{"formula": "CoInO4", "sg": "P21/c", "case": "on the lattice of IrInO4", "xc": "PBEsol", "remark": "without LO-TO splitting", "highest-frequency Γ mode without LO–TO splitting [1/cm]": 591}